DFT results

amorphous InGaZnO4 (a-InGaZnO4), O atom (bonded to 2 In and 2 Ga; 3.37 Å from the defect) at an O vacancy (charge +2; the missing O was bonded to 2 In, 1 Ga and 1 Zn; nearest metals In at 2.3 Å, Zn at 2.4 Å, In at 2.5 Å, Ga at 2.8 Å and Zn at 3.3 Å) / r2SCAN (remark: not checked against measurements; a learned potential made the glass; without the cell's charged background, about 0.2 eV higher per unit of positive charge; with the core hole its sign may differ) / initial-state O 1s binding energy relative to the average for oxygen in the defect-free film: 0.17 eV / ΔE_B(O 1s, initial state) with respect to the same site in the defect-free cell: -0.40 eV